Crystal & Theory & Remark & Thermochemical threshold energy at 0 K [eV] \\
\hline
electron-attachment-induced fragmentation of vapor-phase SiHFClI into SiHFCl⁻ and neutral I & ωB97M-V//ωB97X-D3(BJ) & not checked against measurements & 1.07 \\
gas-phase dissociative ionization e⁻ + SiF2(OiPr) → SiF(OiPr) + F⁺ + 2 e⁻ & ωB97M-V//ωB97X-D3(BJ) & not checked against measurements & 21.73 \\
gas-phase ion-pair formation e⁻ + MoCp(allyl)(CO) → Mo(allyl)(CO)⁺ + Cp⁻ + e⁻ & B2GP-PLYP-D3(BJ)//ωB97X-D3(BJ) & not checked against measurements; a ground state's spin is unsure & 9.66 \\
electron-attachment-induced fragmentation of vapor-phase TiCl3I into TiCl3⁻ and neutral I & CCSD(T)//ωB97X-D3(BJ) & not checked against measurements; some of this molecule's thresholds have a large triples correction & 0.53 \\